HfZrI8 in P2 | DFT (PBE) (remark: doubtful: it includes the strain energy of another functional's geometry) | enthalpy of mixing ΔH_mix from the P2/c end members HfI4 and ZrI4: -1.533 meV per atom